Calculated properties

We ran r2SCAN+U on FeSbO3 [Cm, monoclinic] and found that its enthalpy of formation is -1.53 eV atom⁻¹.
When the Hf5Al3N(10-10) surface [P6_3/mcm, hexagonal] is calculated with DFT-r2SCAN, the specific surface energy is 1.91 J/m2.
When Ta5Pd3Se [P4/nmm, tetragonal] is calculated with Meep, on r2SCAN, the extinction ratio of the wire grid at 248 nm is 33.7 dB and the WGP transmittance at 248 nm is 46 %.
When BaLa3SbSi3O13 [P2_1, monoclinic] is calculated with DFT-r2SCAN, the calculated minimum direct energy gap is 4.48 eV.
We ran DFT-r2SCAN on Hf2CN [I4_1/amd, tetragonal] and found that its bulk elastic modulus is 264 GPa.
When RbAuAl2Te4 [P1] is calculated with DFT-r2SCAN, the magnetic moment is 0.00 μB per atom.
We ran DFT-r2SCAN on NiAs-type nickel(II) telluride [P6_3/mmc, hexagonal] and found that its mass density is 8.36 g cm⁻³, its energy above the convex hull of competing phases is 46 meV/atom, its cohesive energy is 3.61 eV atom⁻¹ and its total DOS at the Fermi energy is 0.62 per eV per atom. Experimentally, NiTe (P63/mmc) has a density of 8.08 g/cm³ (NiAs type, powder, pycnometry) and a cohesive energy of 660 kJ/mol (heats of formation).
We ran r2SCAN+rVV10 on SmCuAsO [P4/nmm] and found that its reflectivity difference ΔR between polarisations at λ = 1064 nm is 71 points.